First-principles data

Compound  Theory  Remark  Result
Fm-3m Pt(100) on P42/nmc HfO2(001), fit 2  r²SCAN+rVV10  this method failed a lab check: work of separation  separation work 1.49 J/m²
Li (110)/V-terminated 211 MAX-structured V$_{2}$AlC (0001) interface  r²SCAN+rVV10  -  ideal work of separation (W$_{sep}$) 2.23 J/m²; metal–substrate work of adhesion W$_{a}$ (not exceeding 2σ_metal) 1.10 J/m²; contact angle (CA) 0 deg; film–substrate separation 2.43 Å
MoC (10$\bar{1}$0) [P$\bar{6}$m2]/InSe (0001) [P$\bar{6}$m2] junction  r²SCAN+rVV10  this method failed a lab check: work of separation  separation work 0.210 J/m²
F-43m InP(110) on Pnma CaSnO3(010)  r²SCAN+rVV10  -  separation work 0.956 J/m²; d$_{min}$ (film–substrate) 1.65 Å; interface dipole potential step ΔV 0.331 eV
WN (0001) [P$\bar{6}$m2]/Al$_{2}$O$_{3}$ (11$\bar{2}$3) [R$\bar{3}$c] junction, coincidence cell 3  r²SCAN+rVV10  this method failed a lab check: work of separation  separation work 2.38 J/m²
ZnSe (110) [F$\bar{4}$3m]/Si (110) [Fd$\bar{3}$m] junction  r²SCAN+rVV10  -  separation work 1.99 J/m²; d$_{min}$ (film–substrate) 2.33 Å; interface dipole potential step ΔV -0.322 eV
BaTiO$_{3}$ (110) [P4mm]/ZnSe (110) [F$\bar{4}$3m] junction  r²SCAN+rVV10  -  separation work 1.05 J/m²; d$_{min}$ (film–substrate) 2.01 Å; interface dipole potential step ΔV -1.88 eV
SnSe (100) [Pnma]/BaCu$_{2}$Se$_{2}$ (001) [Pnma] junction  r²SCAN+rVV10  -  separation work 0.627 J/m²; d$_{min}$ (film–substrate) 2.45 Å; interface dipole potential step ΔV -1.38 eV
InSb (110) [F$\bar{4}$3m]/BaZnO$_{2}$ (10$\bar{1}$0) [P3$_{1}$21] junction  r²SCAN+rVV10  -  separation work 1.01 J/m²; d$_{min}$ (film–substrate) 2.11 Å; interface dipole potential step ΔV 0.668 eV
Mo (110)/lithium niobate-structured LiTaO$_{3}$ (10$\bar{1}$0) interface  r²SCAN+rVV10  this method failed a lab check: a work of adhesion's change between two substrates  ideal work of separation (W$_{sep}$) 1.79 J/m²; metal–substrate work of adhesion W$_{a}$ (not exceeding 2σ_metal) 1.79 J/m²; contact angle (CA) 118 deg
P6/mmm BaAg5(0001) on Pm-3m Pd3Sn(111)  r²SCAN+rVV10  -  separation work 2.38 J/m²; d$_{min}$ (film–substrate) 2.79 Å; junction contact potential -0.516 eV
SrS (100) [Fm$\bar{3}$m]/FeAs$_{2}$ (101) [Pnnm] junction  r²SCAN+rVV10  -  separation work 0.704 J/m²; d$_{min}$ (film–substrate) 2.83 Å; interface dipole potential step ΔV -1.59 eV
AlP (110) [F$\bar{4}$3m]/La$_{2}$Hf$_{2}$O$_{7}$ (110) [Fd$\bar{3}$m] junction  r²SCAN+rVV10  -  separation work 1.18 J/m²; d$_{min}$ (film–substrate) 1.78 Å; interface dipole potential step ΔV 1.69 eV
Im-3m Ta(110) on Pnma PdGe(111)  r²SCAN+rVV10  -  separation work 4.04 J/m²; d$_{min}$ (film–substrate) 2.62 Å; junction contact potential 0.202 eV
Bi$_{2}$O$_{2}$Te (103) [I4/mmm]/BeO (10$\bar{1}$0) [P6$_{3}$mc] junction  r²SCAN+rVV10  -  separation work 1.07 J/m²; d$_{min}$ (film–substrate) 1.66 Å; interface dipole potential step ΔV -0.601 eV
Ru (0001) [P6$_{3}$/mmc]/YZn (110) [Pm$\bar{3}$m] junction, coincidence cell 2  r²SCAN+rVV10  -  separation work 3.84 J/m²; d$_{min}$ (film–substrate) 2.52 Å; junction contact potential 1.30 eV